Computed values

Cr5V4 (space group I4/mmm), (110) surface, 12.2 Å film by r2SCAN => workfunction 4.9 eV
La2Ir, (10-10) film, about 11 Å thick, with Ce for the outermost La by LDA => workfunction 3.0 eV
ZnRu2O6 (space group P42/mnm), (100) surface, 9.1 Å film by HSE12s (remark: doubtful: the run may have ended in a false, metastable or unconverged electronic or spin state) => workfunction 7.0 eV
NpOs2Si2 (space group I4/mmm), (100) surface, 6.2 Å film by HSE06 => workfunction 4.4 eV
CoCu4Al5 (space group C2/m), (100) surface, 5.0 Å film by PBEsol => workfunction 4.0 eV
Pd6NiIn5 (space group Immm), (001) surface, 12.9 Å film by PBEsol => workfunction 4.5 eV
SnY2C (space group P63/mmc), (11-20) surface, 3.6 Å film by LDA (remark: doubtful) => workfunction 2.9 eV
In3Zr5, (110) surface slab, about 8 Å thick ({101} on the underlying tetragonal axes) by PBEsol => workfunction 4.2 eV
AmP (space group Fm-3m), (110) surface, 8.0 Å film by PBEsol+SOC => workfunction 3.2 eV
TeAsCl, neutral As-on-Te antisite defect in a sheet, 36-atom cell by SCAN+rVV10 (remark: doubtful) => workfunction 7.0 eV
AlGaPt2Sr (space group I-4m2), (100) surface, 8.4 Å film by PBEsol => workfunction 3.7 eV
InPd8, (110) surface slab, about 12 Å thick ({100} on the underlying cubic axes) by PBEsol => workfunction 5.1 eV
CuPt2Co (space group R3m), (11-20) surface, 4.0 Å film by PBEsol => workfunction 5.1 eV
CuPt2Co2 (space group Imm2), (010) surface, 3.6 Å film by r2SCAN => workfunction 4.8 eV
MoNb4Ge3 (space group I4/mcm), (101) surface, 9.0 Å film by r2SCAN => workfunction 4.1 eV
MoWZn2N4 (space group P-6m2), (11-20) surface, 7.2 Å film by TM (remark: doubtful) => workfunction 4.1 eV
Cu3Ag2 (space group P4/nmm), (001) surface, 16.4 Å film by PBEsol => workfunction 4.4 eV
SnPt4 (space group Imma), (001) surface, 14.7 Å film by HSE06 => workfunction 4.9 eV
Ti2NbHfC4 (space group Cm), (010) surface, 4.7 Å film by r2SCAN+D3(BJ)-ATM => workfunction 3.9 eV
Ru2MoSi (space group P4/mmm), (110) surface, 8.1 Å film by r2SCAN+SOC => workfunction 4.6 eV
rhombohedral polonium, (10-11) surface, 13.1 Å film by HSE06 => workfunction 4.6 eV
CuMoTi2 (space group P4/mmm), (110) surface, 8.9 Å film by LDA => workfunction 4.3 eV
pentamagnesium digallide (space group C2/c), (001) surface, 9.1 Å film by LDA => workfunction 3.5 eV
WRbCl6 (space group R-3m), (11-20) surface, 4.7 Å film by PBEsol => workfunction 5.1 eV
NiVBaP2 (space group I-4m2), (100) surface, 5.8 Å film by PBEsol (remark: doubtful: the cells may differ in a second way, such as a distortion that only some of them made, so their differences needn't come from the stated change) => workfunction 3.7 eV
ZrTiPd (space group I4mm), (110) surface, 11.2 Å film by PBEsol => workfunction 3.9 eV
PdIr4Nb5 (space group P4/mmm), (110) surface, 4.0 Å film by PBEsol => workfunction 4.3 eV
InPt3Rh, (001) surface slab, about 8 Å thick ({110} on the underlying tetragonal axes) by HSE06 (remark: doubtful: this k-mesh is coarse for a metal) => workfunction 5.0 eV
In5Ag (space group P4/mmm), (110) surface, 4.6 Å film by LDA => workfunction 4.3 eV
AgPd3Ti2 (space group P4/mmm), (101) surface, 11.0 Å film by r2SCAN => workfunction 4.2 eV
Ni5Si, (010) surface slab, about 11 Å thick, with Pt for the outermost Ni by MS1 (remark: doubtful) => workfunction 5.1 eV
In4GaTe3Se2 (space group R-3m), (11-20) surface, 8.4 Å film by r2SCAN+SOC => workfunction 4.5 eV